Computed values

| Formula | Space group | System | Method | Remark | Result |
|---|---|---|---|---|---|
| Sc<sub>2</sub>YZn | P4/mmm, tetragonal | point defect Ga<sub>Zn</sub>, 1 of 8 replaced | DFT (LDA) | - | mean density of states in a window of roughly ±0.4 eV centred on E<sub>F</sub> 1.310 states/eV per atom |
| MgMoPd<sub>6</sub> | P4/mmm, tetragonal | - | HISS | - | mean density of states in a window of roughly ±0.4 eV centred on E<sub>F</sub> 0.238 states/eV per atom |
| Co<sub>5</sub>Fe<sub>2</sub>Ir | I4/mmm, tetragonal | point defect Co<sub>Fe</sub><sup>0</sup>, 32 atoms/cell | r2SCAN+rVV10 | - | mean density of states in a window of roughly ±0.4 eV centred on E<sub>F</sub> 0.704 states/eV per atom; spin polarization near the Fermi level -64.37 %; total magnetization of the cell 63.74 μ_B; highest spin moment of any atom 3.001 μ_B |
| kotulskite (palladium monotelluride) | P6<sub>3</sub>/mmc, hexagonal | point defect Na<sub>Pd</sub>, 1 of 16 replaced | optPBE-vdW | - | mean density of states in a window of roughly ±0.4 eV centred on E<sub>F</sub> 0.522 states/eV per atom |
| AsNV<sub>3</sub> | Cmcm, orthorhombic | point defect O<sub>N</sub>, 1 of 6 replaced | DFT-PBEsol | - | mean density of states in a window of roughly ±0.4 eV centred on E<sub>F</sub> 0.913 states/eV per atom |
| CuIn<sub>4</sub>Ir | P4/mmm, tetragonal | - | DFT-r2SCAN | - | mean density of states in a window of roughly ±0.4 eV centred on E<sub>F</sub> 0.396 states/eV per atom |
| orthorhombic sodium cobalt selenide Na2CoSe2 | #72 | - | DFT-r2SCAN | not the ground state | mean density of states in a window of roughly ±0.4 eV centred on E<sub>F</sub> 0.129 states/eV per atom; spin polarization near the Fermi level -63.77 %; highest spin moment of any atom 2.412 μ_B |
| As<sub>5</sub>In<sub>7</sub>Sb<sub>2</sub> | Immm, orthorhombic | point defect V<sub>Sb</sub><sup>0</sup>, 28 atoms/cell | DFT-r2SCAN | - | mean density of states in a window of roughly ±0.4 eV centred on E<sub>F</sub> 0.389 states/eV per atom |
| AuRh<sub>3</sub>Y<sub>2</sub> | R-3m, rhombohedral | - | DFT-HSE06 | - | mean density of states in a window of roughly ±0.4 eV centred on E<sub>F</sub> 0.613 states/eV per atom |
| Al<sub>7</sub>Au<sub>2</sub>Y<sub>3</sub> | R-3m, rhombohedral | point defect Li<sub>Au</sub>, x_Li = 25% | DFT (LDA) | - | mean density of states in a window of roughly ±0.4 eV centred on E<sub>F</sub> 0.388 states/eV per atom |
| MnFePtNi5 | Pmmm | Mo substituting for Mn, 1 in 4 | DFT-PBEsol | - | mean density of states in a window of roughly ±0.4 eV centred on E<sub>F</sub> 0.894 states/eV per atom; spin polarization near the Fermi level -19.99 %; total magnetization of the cell 33.2 μ_B; highest spin moment of any atom 3.385 μ_B |
| NbNi2 | I4/mmm | - | DFT-r2SCAN | - | mean density of states in a window of roughly ±0.4 eV centred on E<sub>F</sub> 0.541 states/eV per atom |